Simulation summary

| formula | system | theory | remark | a-axis soft-mode frequency [cm-1] | soft-mode wavenumber along b [cm-1] | soft TO mode frequency for E ∥ c [cm-1] | soft-mode fraction of the ionic dielectric tensor component ε_ion,aa | fraction of the b-axis ionic permittivity due to the soft mode | soft-mode fraction of the ionic dielectric constant along c |
|---|---|---|---|---|---|---|---|---|---|
| perovskite BaTiO3 with 1 Zr for Ti in 8 formula units | stress-free, space group R3m, pseudocubic axes a ≤ b ≤ c | r2SCAN+rVV10 | this method missed its lab check; the cell is polar, so this may be a frozen ferroelectric's response | 171 | 171 | 171 | 0.18 | 0.18 | 0.18 |
| rutile (TiO2)_12 cell with Ga occupying 3 of the Ti sites and 1 of the interstitial sites | lowest-energy config. found, stress = 0, SG P1, ideal rutile axes, a ≤ b | LDA | the same calculation in r2SCAN+rVV10 missed its lab check; the rutile cell can't hold a distortion that may lower it; undoped rutile TiO2 comes out much too soft | 123 | 75 | 81 | 0.14 | 0.24 | 0.17 |
| a (110) superlattice of rutile TiO2 and HfO2 | 2 and 2 cation planes in turn, stress-free, space group P-1, the ideal rutile cell's axes a ≤ b | LDA | the same calculation in r2SCAN+rVV10 missed its lab check; undoped rutile TiO2 comes out much too soft | 172 | 172 | 78 | 0.10 | 0.20 | 0.20 |
| rutile TiO2 codoped with 1 Al_Ti and 1 Ta_Ti per 8 f.u. | most energetically favorable configuration examined, (101) film epitaxially constrained to the SnO2 lattice, symmetry P1, ideal rutile parent-cell axes | LDA | the same calculation in r2SCAN+rVV10 missed its lab check; for one orientation of the dopants; r2SCAN+rVV10 missed a lab check of how strain shifts anatase's soft mode; undoped rutile TiO2 comes out much too soft | 44 | 44 | 117 | 0.50 | 0.18 | 0.19 |
| perovskite SrTiO3:Ba (4 Ba_Sr per 8 f.u.) | one quasi-random cell, (001) film at -2% biaxial strain, space group P42mc, pseudocubic axes a ≤ b | r2SCAN+rVV10 | this method missed its lab check; for one orientation of the dopants; the cell is polar, so this may be a frozen ferroelectric's response; r2SCAN+rVV10 missed a lab check of how strain shifts anatase's soft mode; omits the quantum motion that keeps real SrTiO3 non-polar | 153 | 153 | 166 | 0.58 | 0.58 | 0.23 |
| perovskite KNbO3 | (001) film at +1% biaxial strain, space group Amm2, pseudocubic axes a ≤ b | LDA | the same calculation in r2SCAN+rVV10 missed its lab check; the cell is polar, so this may be a frozen ferroelectric's response; r2SCAN+rVV10 missed a lab check of how strain shifts anatase's soft mode | 215 | 215 | 108 | 0.45 | 0.45 | 0.96 |
| Al/Sb co-substituted anatase TiO2 with 1 Al and 1 Sb on the Ti sublattice per 16 f.u. | most stable arrangement identified, unstressed, Pmm2 (No. 25), ideal anatase frame with a ≤ b | r2SCAN+rVV10 | this method missed its lab check | 260 | 210 | 326 | 0.59 | 0.20 | 0.20 |
| (Pb, F) co-doped rutile TiO2 with 1 Pb replacing Ti and 2 F replacing O in 8 formula units | most stable configuration found, fully relaxed cell, orthorhombic Imm2, parent rutile axes with a ≤ b | LDA | the same calculation in r2SCAN+rVV10 missed its lab check; undoped rutile TiO2 comes out much too soft | 211 | 211 | 233 | 0.26 | 0.26 | 0.22 |
| rutile-phase TiO2 | (100) film strained 25% of the way to the lattice of WO2, space group Pnnm, the ideal rutile cell's axes | r2SCAN+rVV10 | this method missed its lab check; r2SCAN+rVV10 missed a lab check of how strain shifts anatase's soft mode; undoped rutile TiO2 comes out much too soft | 123 | 109 | 132 | 0.98 | 0.99 | 1 |
| rocksalt MgO/BeO (001) superlattice | 4 and 2 cation planes in turn, stress-free, space group Pmn21, pseudocubic axes a ≤ b | PBEsol | the same calculation in r2SCAN+rVV10 missed its lab check; the rock-salt cell is probably only metastable | 359 | 359 | 261 | 0.29 | 0.29 | 0.10 |
| TiO2 in the rutile structure with 2 N in place of O and 1 vacant O site for every 8 formula units | most stable configuration found, fully relaxed cell, orthorhombic Imm2, parent rutile axes with a ≤ b | LDA | the same calculation in r2SCAN+rVV10 missed its lab check; undoped rutile TiO2 comes out much too soft | 124 | 124 | 135 | 0.18 | 0.18 | 0.45 |
| cell of 16 MgO formula units in the NaCl structure with 1 Be substituting for Mg | (111) film at -1% biaxial strain, space group Cm, pseudocubic axes a ≤ b ≤ c | PBEsol | the same calculation in r2SCAN+rVV10 missed its lab check; r2SCAN+rVV10 missed a lab check of how strain shifts anatase's soft mode | 383 | 383 | 357 | 0.11 | 0.11 | 0.12 |